- SnSSe (space group C2/m): PBE+D3(BJ) minimum distance from Se to its nearest neighbors 2.702 Å, first-shell Se bond distance (max.) 2.704 Å
- PtPdTe2Se2 (space group Pm): PBE minimum distance from Se to its nearest neighbors 2.579 Å, first-shell Se bond distance (max.) 2.668 Å
- Mo4S3Se4Te (space group Cm): r2SCAN+D3(BJ) minimum distance from Se to its nearest neighbors 2.517 Å, first-shell Se bond distance (max.) 2.532 Å
- P4SeS5 (space group Cm): PBE+D3(BJ) minimum distance from Se to its nearest neighbors 2.426 Å, first-shell Se bond distance (max.) 2.471 Å
- W3MoS4Se4 (space group Pm): PBE+D3(BJ) minimum distance from Se to its nearest neighbors 2.523 Å, first-shell Se bond distance (max.) 2.537 Å
- HfPtSe4 (space group C2/m): r2SCAN+rVV10 minimum distance from Se to its nearest neighbors 2.543 Å, first-shell Se bond distance (max.) 2.669 Å
- TeSe11 (space group C2): PBE+D3(BJ) minimum distance from Se to its nearest neighbors 2.438 Å, first-shell Se bond distance (max.) 2.630 Å
- BiSb3Se4Te2 (space group Pm): PBE+D3(BJ) minimum distance from Se to its nearest neighbors 2.737 Å, first-shell Se bond distance (max.) 2.929 Å
- Ge2SSe (space group P21/m): rev-vdW-DF2 minimum distance from Se to its nearest neighbors 2.586 Å, first-shell Se bond distance (max.) 2.597 Å
- HfTaS2Se2 (space group Pm): PBE+D3(BJ) minimum distance from Se to its nearest neighbors 2.594 Å, first-shell Se bond distance (max.) 2.660 Å
- CrNbS2Se2 (space group P2/m): rev-vdW-DF2 minimum distance from Se to its nearest neighbors 2.510 Å, first-shell Se bond distance (max.) 2.598 Å
- BiSbSeTe2 (space group Cm): PBE+D3(BJ) minimum distance from Se to its nearest neighbors 2.800 Å, first-shell Se bond distance (max.) 2.898 Å